[PBE] beta-ZrSi (Cmcm), (001) slab, film 9.4 angstroms in thickness: mean distance to the nearest neighbour = 2.575 Å, distance between the film's outermost nuclei = 7.702 Å, shortest distance between two atoms = 2.430 Å
[PBE] Cd₃S₂Se (P3m1), Mn(Cd) (site 5 of 6), 1 out of 18: substitution energy = 0.4 eV
[r2SCAN] Cs₃Sb₂I₉ (P3̄m1): computed band gap = 1.6 eV [observed: band gap = 2.05 eV (layered perovskite)]
[LDA] H2NiO2 (P-3m1), sheet, 4 layers: ionization potential = 2.0 eV